Calculated properties

We ran r2SCAN on an O atom (bonded to 2 Ga; to 1 In and 2 Ga without the defect; 1.43 Å from the defect) at an O vacancy (charge +2; the missing O was bonded to 1 In and 2 Ga; nearest metals In at 2.4 Å, Ga at 2.5 Å, Ga at 2.6 Å, Ga at 2.8 Å and Ga at 3.2 Å) in a-InGaO (In:Ga = 1:2) (remark: such values missed their lab check; a learned potential made the glass; includes a lasting rearrangement of the glass) and found that its ¹⁷O quadrupole coupling constant (C_Q) is -6.13 MHz and its quadrupolar asymmetry parameter ηQ is 0.54.
We ran HISS on an H-decorated As vacancy near the Al2O3 interface on the As-terminated In0.5Ga0.5As(001) surface (1.1 Å deep in In0.5Ga0.5As, interface 1, top As-terminated In0.5Ga0.5As(001)/Al2O3 interface) (remark: one site in one model; not checked against measurements) and found that its energy required to remove the H atom to a free neutral atom at fixed defect charge +2 is 3.28 eV, its energy required to remove the H atom to a free neutral atom at fixed defect charge +1 is 2.43 eV, its hydrogen binding energy referenced to the free atom (Fermi energy at the In0.5Ga0.5As valence-band maximum, positive if favourable) is 2.61 eV, its E_bind(H) (isolated-atom reference, exothermic positive, EF at midgap of In0.5Ga0.5As) is 2.97 eV and its Eb vs. free H atom (EF = Ec of In0.5Ga0.5As, > 0 if bound) is 2.55 eV.
We ran r2SCAN+rVV10 on rev-vdW-DF2 geometries on an ordered monolayer of the carboxylic acid C5H10O2 (R-COOH → RCOO* + ½ H2, R = butyl) on pristine Ir(111) (4.49 molecules/nm², 2 per cell) (remark: this kind of calculation missed its lab check; such changes were mostly too negative) and found that its work function change upon coating is -2.12 eV.
When bismuth incorporated on the hafnium sublattice (Bi_Hf) in 1T-hafnium disulfide (space group P-3m1, no. 164) is calculated with DD-RSH-CAM (remark: spin-orbit coupling matters here, and is left out; may be too shallow; a less sure level; this method missed its lab check), the transition level ε(−/0) measured from the VBM is 0.47 eV and the transition level ε(−/0) measured down from the CBM is 1.59 eV.
We ran r2SCAN+rVV10 on the removal of one surface atom as Ti(g) on C54-TiSi2(001), restructured from the clean surface, after adsorbing 7.7 N per nm² (in-plane supercell area: 1.57 nm2) (remark: not checked against measurements; a rebuilt layer, which a real surface needn't reach; an upper bound) and found that its energy cost of removal at the easiest site found, with any ligands abstracted from the surface is 6.55 eV.
We ran PBEsol ΔSCF on r2SCAN+rVV10 geometries on a surface Co atom (bonded to 9 Co, and to Cl and Zr of the adsorbate; 0.1 Å above the adsorbate-free surface's top heavy atom; one of 2 alike) beside intact adsorbed ZrCl4 on pristine Co(0001) (adsorbate coverage of 1.19 per nm²) (remark: its lab check passed, but had no case like this; its calibration, in a metal, may not carry over; about the mean of a spin-split line) and found that its BE(Co 2p3/2) relative to the Fermi edge with single-line experimental calibration is 778.18 eV.
When NH(a) → H(a) + N(a) on the Rh(211) surface with a preadsorbed NH layer of areal density 9.4 nm⁻² (periodic surface cell of 1.07 square nanometres) is calculated with r2SCAN+rVV10//rev-vdW-DF2 (remark: the same calculation in rev-vdW-DF2 missed its lab check on clean surfaces' barriers; the layer rearranges into a higher form than its reference, and a lower one may exist; the slab's lower magnetic state isn't used), the Ea,rev (from separately adsorbed products) is 0.63 eV.
We ran r2SCAN on r2SCAN+rVV10 geometries on the reaction Ge-Se + H2S → Ge-SH + H-Se of one molecule with one Ge-Se bond in a-GeSe2 (at one 2.39 Å bond picked as typical, with the attacked Ge bonded to 4 Se, and the leaving Se to 1 Se and 1 Ge at an angle of 102° to the bond) (remark: the same calculation in r2SCAN+rVV10 missed its lab check on reaction energies; a learned potential made the glass; includes a lasting rearrangement of the glass) and found that its overall reaction energy from the free gas molecule and guest-free glass to the product (negative if downhill) is 0.81 eV.
When Cr(CO)6 on clean monoclinic ZrO2(-111) (not dissociated, surface concentration 0.75E14 cm-2) is calculated with r2SCAN+rVV10, the surface deformation energy is 1.62 eV, the E_def(adsorbate) is 2.24 eV, the ΔE_int of the deformed adsorbate and slab is -5.34 eV and the non-local dispersion part of the adsorption energy is -0.62 eV.
We ran LDA on NaCl-type AlN with 8.33% B and 8.33% Gd substitution on the cation sublattice (zero pressure, one Al40B4Gd4N48 SQS) (remark: not checked against measurements) and found that its lattice constant a is 4.137 angstrom.
We ran rev-vdW-DF2 on the band of the Si-Si stretch of SiH3 bonded to Si (mixed with the motion of the slab's own bonds; one mode per cell) at the reacting site after the step Si2H6(g) → Si2H5* + H* (at the two atoms of one dimer (bare Si and bare Si)) on clean Si0.25Ge0.75(001)-(2×1) surface (slab model with a cell area of 2.5 nm²) (remark: the product may have lower forms) and found that its mean bond distance of the stretching bonds is 2.354 angstrom.
We ran r2SCAN on an O atom (bonded to 3 In and 1 Zn; 3.85 Å from the defect) at interstitial H (charge -1; as a hydroxyl; nearest metals In at 2.2 Å, In at 2.5 Å, Zn at 2.5 Å, In at 2.9 Å and Zn at 3.2 Å) in a-InZnO (In:Zn = 2:1) (remark: such values missed their lab check; a learned potential made the glass; it may ionize in a larger cell; metals trap two of the electrons, and in HSE06 such forms are almost never as stable as charge +1) and found that its ¹⁷O quadrupole coupling constant (C_Q) is 1.89 MHz and its quadrupolar asymmetry parameter ηQ is 0.49.
When gaseous RhCl(PF3)2 (name: chlorobis(trifluorophosphine)rhodium) is calculated with binary-encounter-Bethe (BEB) theory on G0W0 levels//ωB97X-D3(BJ) (remark: not checked against measurements), the peak value of the total electron ionisation cross-section Q_ion is 20.9 Å² and the E(σ_max) for electron-impact ionization is 94 eV.
We ran r2SCAN molecular dynamics on a recoiling Se atom in tungsten diselenide (WSe2) (2H stacking, PKA with 3 bonded W, 150-atom cell, 0 K, lattice from r2SCAN+rVV10, launched along [0.7 0.3 -1 0.48] (31° from a bonded neighbour), path 0.9 Å from the Se atom 4.6 Å in front) and found that its peak kinetic energy of the most energetic secondary recoil for a primary recoil of 42.8 eV is 11.6 eV, its peak kinetic energy of the most energetic secondary recoil for a primary recoil of 51.4 eV is 12.8 eV, its peak kinetic energy of the most energetic secondary recoil for a primary recoil of 61.6 eV is 13.9 eV, its peak kinetic energy of the most energetic secondary recoil for a primary recoil of 67.5 eV is 14.4 eV and its peak kinetic energy of the most energetic secondary recoil for a primary recoil of 74 eV is 14.9 eV.
When individual Hf atom on a free-standing 1H-MoSe2 membrane with a hole of one Mo atom and the six Se atoms bonded to it (initial adsorption site, periodic layer of 74 atoms per supercell) is calculated with r2SCAN+rVV10, the HOMO energy referenced to vacuum at the atom-bearing face is -5.46 eV and the lowest unoccupied eigenvalue aligned to the electrostatic vacuum potential on the atom's side is -5.22 eV.
When tungsten (W) (space group Pm-3n, no. 223) (A15 crystal, shear plane (001), shear direction [110], cell otherwise free to relax) is calculated with PBEsol, the true (Cauchy) shear stress when sheared by 21% is 18.9 GPa and the true (Cauchy) shear stress when sheared by 24.5% is 20.2 GPa.
When magnesium incorporated on the indium sublattice neighboring nitrogen incorporated on the oxygen sublattice (Mg_In–N_O) in bixbyite indium oxide (charge +2, spin 1, on the In site with 6 O at a mean 2.19 Å, about C1 symmetry, nucleus: Mg with 5 O at 1.99 to 2.16 Å and 1 N at 2.33 Å, part of the defect, 2.33 Å from the atom with the most spin) is calculated with PBEsol on HSE06 geometries (remark: the isotropic part lacks core polarization), the isotropic HFCC of magnesium-25 is 1.16 MHz and the anisotropic ²⁵Mg hyperfine coupling constant b (A∥ = a + 2b) is -0.17 MHz.
When ZrO2 + 12.5 at.% Al (cation basis), orthorhombic Pbca, antipolar, with 3.12% of O sites empty to balance the dopant charge (epitaxial constraint: polar phase (001), biaxial strain +2%, orientation of lowest energy for this phase, 1 SQS, Zr28Al4O62) is calculated with HSE06 on r2SCAN+rVV10 geometries (remark: not checked against measurements), the calculated bandgap energy (counting any defect levels) is 4.88 eV.
We ran r2SCAN on HSE06 geometries on S on O's site next to a vacancy of Zn in wurtzite ZnO (space group P63mc) (charge +1, spin 1/2, about C1 symmetry, nucleus: Zn with 3 O at 1.95 to 1.96 Å and 1 S at 2.42 Å, 2.42 Å from the atom with the most spin) and found that its quadrupole coupling constant of ⁶⁷Zn is 23.2 MHz and its spin density integrated over the atom's Voronoi cell is 0.009 electrons.
When calcium incorporated on the gallium sublattice neighboring fluorine in an interstitial position (Ca_Ga–F_i) in wurtzite gallium nitride (space group P63mc, no. 186) (charge -1, C1 symmetry, local vibrational mode: the highest of 9, mostly of atoms other than the defect's F) is calculated with r2SCAN, the ω_harm is 851 cm^-1 and the harmonic LVM frequency for ¹⁵N instead of ¹⁴N at one nitrogen located 2.36 Å from the defect fluorine is 827 cm^-1.
We ran r2SCAN on chlorine in an interstitial position (Cl_i) in niobium trialuminide (NbAl3) (space group I4/mmm, no. 139) (most favorable position, Cl surrounded by 5 Al and 1 Nb atoms, with respect to Cl in gaseous Cl2) (remark: not checked against measurements) and found that its energy of solution ΔE_sol (ZPE not included) is 5.19 eV and its solution energy E_sol including zero-point energy is 5.23 eV.
We ran r2SCAN+rVV10 on a near-interface Ge dangling bond backed by three Ge, GeO2 on Ge(001) (0.9 Å into the Ge from interface 1, total charge 0, reaction: among the atoms of Ge• + NH3, a step that breaks Ge-Ge and N-H and forms Ge-H and Ge-N) (remark: one path at one site in one model; may include a change elsewhere in the stack; not checked against measurements) and found that its energy of the initial state with respect to the neutral dangling bond plus free NH3 is -0.77 eV.
We ran ωB97M-V//ωB97X-D3(BJ) on the gas-phase protolysis Ru(CH2CHCH2)2(cod) + N2H4 → Ru(CH2CHCH2)(NH2NH)(cod) + CH3CHCH2 (cod: 1,5-cyclooctadiene) (remark: this method missed its lab check on transition metals' reaction enthalpies) and found that its ΔH_rxn at 298 K is 17.4 kJ mol⁻¹, its Gibbs free energy change for the reaction at 100 °C and 1 bar is 8.2 kJ mol⁻¹, its Gibbs free energy change for the reaction at 200 °C and 1 bar is 5.9 kJ mol⁻¹, its Gibbs free energy change for the reaction at 300 °C and 1 bar is 3.7 kJ mol⁻¹ and its Gibbs free energy change for the reaction at 400 °C and 1 bar is 1.5 kJ mol⁻¹.
When COOH* dissociation to CO2* + H* on the RuAl(110) surface exposing both Al and Ru is calculated with harmonic transition-state theory on rev-vdW-DF2 (remark: this method missed its lab check on barriers), the 200 °C forward rate constant, log10(k/s⁻¹) is 5.1, the 300 °C forward rate constant, log10(k/s⁻¹) is 6.5, the 400 °C forward rate constant, log10(k/s⁻¹) is 7.6 and the lg(k_rev/s⁻¹) at 300 °C, site-normalised, unit coverages is 2.7.